We ran PBEsol on Ag3AuSe2(10-10) (space group R32, no. 155) (d_slab = 6.3 Å) and found that its surface energy per unit area is 0.2 J/m^2.

We ran PBEsol on PtRu6(11-20) (space group R-3m, no. 166) (d_slab = 5.4 Å) and found that its surface energy per unit area is 3.1 J/m^2.

We ran HSE06 on Nb5Ta3(110) (space group P4/mmm, no. 123) (d_slab = 6.9 Å) and found that its calculated Eg is 0.0 eV.

We ran HSEsol on In2MgRh(001) (space group Cmcm, no. 63) (d_slab = 12.6 Å) and found that its average DOS within approximately ±0.2 eV of the Fermi level is 0.425 states/eV per atom.

We ran r2SCAN on a neutral La vacancy (next to 4 Ru and 10 Sn) in La3Ru2Sn7 (space group P2/m) (24-atom cell, from the pure elements) (remark: doubtful: it includes the strain energy of another functional's geometry) and found that its ΔEf is 4.0 eV.

When Co2Fe (space group P21/m, no. 11) is calculated with HSE06, the spin polarization near the Fermi level is -56.40 % and the maximum spin magnetic moment on a single atom is 2.986 μB.

We ran PBEsol on the (100) surface of IrNi5 (space group C2/m) (15.0 Å film) and found that its average DOS within approximately ±0.2 eV of the Fermi level is 1.683 states/eV per atom, its spin polarization near the Fermi level is -32.88 % and its maximum spin magnetic moment on a single atom is 0.699 μB.

When the (001) surface of TaV5W6 (space group Immm) (6.5 Å film) is calculated with PBEsol, the surface energy per unit area is 3.4 J/m^2.